DFT results

- Li2CoSnS4 (space group Pc): PBEsol+DMFT maximum PM-phase persistent d-shell moment 2.811 Bohr magnetons, max. instantaneous d moment 2.853 Bohr magnetons
- 1T''-vanadium(IV) telluride, free-standing 2D crystal, 2-layer slab: PBEsol+DMFT maximum PM-phase persistent d-shell moment 1.313 Bohr magnetons, max. instantaneous d moment 2.272 Bohr magnetons, effective mass enhancement 1.960
- Y2MnNi4P3 (space group P-4m2), Fe on the Mn site, 1 out of 4: PBEsol+DMFT maximum PM-phase persistent d-shell moment 3.434 Bohr magnetons, max. instantaneous d moment 3.601 Bohr magnetons
- 2H-copper(I) aluminate, Mn on the Cu site, 1 out of 8: PBEsol+DMFT maximum PM-phase persistent d-shell moment 4.315 Bohr magnetons, max. instantaneous d moment 4.388 Bohr magnetons
- ZrMn2Pd9 (space group P4/mmm), neutral Mn vacancy, 24-atom cell: PBEsol+DMFT maximum PM-phase persistent d-shell moment 4.078 Bohr magnetons, max. instantaneous d moment 4.158 Bohr magnetons
- MgFeRhPt (space group F-43m), (110) face, 6.4 Å slab: PBEsol+DMFT maximum PM-phase persistent d-shell moment 2.952 Bohr magnetons, max. instantaneous d moment 3.088 Bohr magnetons
- phi-Mn3Al10, As on the Al site (12-fold site), 1 out of 20: PBEsol+DMFT maximum PM-phase persistent d-shell moment 0.632 Bohr magnetons, max. instantaneous d moment 1.989 Bohr magnetons
- FePd3 (space group R-3m): PBEsol+DMFT maximum PM-phase persistent d-shell moment 2.949 Bohr magnetons, max. instantaneous d moment 3.076 Bohr magnetons
- CdPd3O4 (space group Pm-3n): PBEsol+DMFT maximum PM-phase persistent d-shell moment 0.050 Bohr magnetons, max. instantaneous d moment 0.913 Bohr magnetons
- molybdenum(IV) oxide (MoO2) (space group Fm-3m), (110) face, 8.7 Å slab: PBEsol+DMFT maximum PM-phase persistent d-shell moment 1.855 Bohr magnetons, max. instantaneous d moment 2.182 Bohr magnetons
- NbO (space group Pm-3m), Si substituting for Nb, 1 in 12: PBEsol+DMFT maximum PM-phase persistent d-shell moment 0.098 Bohr magnetons, max. instantaneous d moment 1.591 Bohr magnetons
- Mn3Pd12Sb (space group P4/mmm): PBEsol+DMFT maximum PM-phase persistent d-shell moment 4.166 Bohr magnetons, max. instantaneous d moment 4.240 Bohr magnetons
- FeRhPd (space group P4/nmm): PBEsol+DMFT maximum PM-phase persistent d-shell moment 2.571 Bohr magnetons, max. instantaneous d moment 2.823 Bohr magnetons
- iron(III) oxide bromide (FeOBr) (space group P2/c), neutral interstitial O, cell size N_atoms = 24: PBEsol+DMFT maximum PM-phase persistent d-shell moment 4.730 Bohr magnetons, max. instantaneous d moment 4.754 Bohr magnetons
- SmCoGe, (100) film, about 11 Å thick: PBEsol+DMFT maximum PM-phase persistent d-shell moment 0.203 Bohr magnetons, max. instantaneous d moment 1.454 Bohr magnetons, effective mass enhancement 1.247
- MnRhAs (space group P63mc): PBEsol+DMFT maximum PM-phase persistent d-shell moment 3.585 Bohr magnetons, max. instantaneous d moment 3.728 Bohr magnetons